DFT results

At the PBEsol level, ruthenium diffusion along the Σ5 (310)[001] symmetric tilt grain boundary in fcc iridium (remark: the same calculation in r2SCAN missed its lab check) shows an excess energy of Ru on a substitutional site over the most favorable Ru configuration there of 0.00 eV and an energy penalty for Ru as an interstitial or interstitialcy relative to its most stable state there of 1.70 eV.